Calculations on Cu$_2$Au$_6$Al in Fmmm, orthorhombic with DFT (r2SCAN) yield a mean Cu Bader volume of 10.9 Å3, a mean Au Bader volume of 19.2 Å3 and a mean Al Bader volume of 5.9 Å3. Calculations on ordered AgIn$_{0.5}$Ga$_{0.5}$S$_2$ in I$\bar{4}$, tetragonal with DFT (r2SCAN) yield a mean Ag Bader volume of 22.3 Å3, a mean In Bader volume of 18.8 Å3, a mean Ga Bader volume of 12.6 Å3 and a mean S Bader volume of 27.1 Å3. With DFT (r2SCAN), we obtain for YZrCu6 in Pmm2 a smallest copper–copper separation d$_{min}$ of 2.46 Å, a first-neighbor distance r(Zr–Cu) of 2.70 Å and a first-neighbor distance r(Y–Cu) of 2.85 Å. Calculations on Sc$_4$GaBiN in Cmcm, orthorhombic with DFT (r2SCAN) yield a first-neighbor distance r(Sc–N) of 2.17 Å, a first-neighbor distance r(Sc–Bi) of 2.96 Å and a first-neighbor distance r(Sc–Ga) of 2.96 Å.